Computed values

Cl-terminated Si(100)-(2×1), one Cl per dimer atom, etch step (*Ge)(*Si)SiCl2 + Cl2(g) → (*Si)SiCl3 + *GeCl (Cl2 breaking the Si-Ge back bond; once the site has reacted with 1 Cl2; Ge in place of one of the site's Si neighbours), 1.18 nm² cell by HSE06-D3(BJ)//r2SCAN+rVV10 (remark: not checked against measurements; includes the strain of a crowded layer) => adsorption energy before reaction (negative if bound) -0.19 eV, reaction energy (from the separated reactants to the product) -2.34 eV